Simulation summary

We ran rev-vdW-DF2 on Al(N(CH3)2)F2 adsorbed on Al/Rh-terminated RhAl(110) and found that its longest Al-F bond length in the adsorbate is 1.82 Å.